First-principles data

Q: What does ωB97M-V//ωB97X-D3(BJ) give for the gas-phase dissociative electron attachment e⁻ + WF5(NEt2) → WF4(NEt2) + F⁻ (remark: not checked against measurements)?
A: The 0 K thermochemical threshold energy is 1.01 eV.

Task: estimate the r2SCAN-D4//ωB97X-D3(BJ) result for the ionizing electron–Ni(C2H4)(CO) collision producing Ni(CO) + C2H4⁺ + 2e in the gas phase (remark: not checked against measurements).
Answer: 0 K thermochemical threshold energy 12.17 eV

Task: estimate the ωB97M-V//ωB97X-D3(BJ) result for the gas-phase dissociative electron attachment e⁻ + InMe(vinyl) → In(vinyl) + CH3⁻ (remark: not checked against measurements).
Answer: 0 K thermochemical threshold energy 1.04 eV

Q: What does r2SCAN-D4//ωB97X-D3(BJ) give for the gas-phase ion-pair formation e⁻ + Hguan → (CH3)2NC(NH)NCH(CH3)2⁻ + iPr⁺ + e⁻ (parent molecule: N,N'-diisopropyl-N'',N''-dimethylguanidine) (remark: not checked against measurements)?
A: The 0 K thermochemical threshold energy is 8.39 eV.

Q: What does ωB97M-V//ωB97X-D3(BJ) give for the gas-phase ion-pair formation e⁻ + Sn(SH)4 → Sn(SH)3⁺ + SH⁻ + e⁻ (remark: not checked against measurements)?
A: The 0 K thermochemical threshold energy is 7.82 eV.

Q: What does r2SCAN-D4//ωB97X-D3(BJ) give for the AsHF⁻ + F dissociation channel of electron attachment to an isolated AsHF2 molecule (remark: not checked against measurements)?
A: The 0 K thermochemical threshold energy is 3.46 eV.

Task: estimate the r2SCAN-D4//ωB97X-D3(BJ) result for electron-impact ion-pair formation from gas-phase C2HF5 producing CF3⁻ and CHF2⁺ (parent molecule: pentafluoroethane) (remark: not checked against measurements).
Answer: 0 K thermochemical threshold energy 11.04 eV

Q: What does ωB97M-V//ωB97X-D3(BJ) give for gas-phase negative ion formation via e⁻ + CF2CFCF2 → CF2CFCF + F⁻ (parent molecule: pentafluoroallyl radical) (remark: not checked against measurements)?
A: The 0 K thermochemical threshold energy is 0.99 eV.

Task: estimate the r2SCAN-D4//ωB97X-D3(BJ) result for the gas-phase dissociative ionization e⁻ + WH4 → WH3⁺ (rearranged) + H + 2 e⁻ (remark: not checked against measurements; a ground state's spin is unsure).
Answer: 0 K thermochemical threshold energy 11.63 eV

Task: estimate the PBE0-D3(BJ)//ωB97X-D3(BJ) result for the gas-phase dissociative ionization e⁻ + EtPO3H2 → CH3CH2P(O)OH⁺ + OH + 2 e⁻ (parent molecule: ethylphosphonic acid) (remark: not checked against measurements).
Answer: 0 K thermochemical threshold energy 12.34 eV

Task: estimate the ωB97M-V//ωB97X-D3(BJ) result for the gas-phase DI channel e⁻ + AlCl2(OH) → 2e⁻ + AlCl(OH)⁺ + Cl (remark: not checked against measurements).
Answer: 0 K thermochemical threshold energy 12.54 eV

Q: What does CCSD(T)//ωB97X-D3(BJ) give for the gas-phase reaction e + AlH2(SH) → AlH(SH) + H⁺ + 2e (remark: not checked against measurements)?
A: The 0 K thermochemical threshold energy is 17.17 eV.